Calculated properties

Compound & Space group & Method & Density of electronic states g(E) within roughly 0.2 eV on either side of the Fermi level [states/eV per atom] \\
\hline
nickel monogermanide & #191 & optB88-vdW & 0.733 \\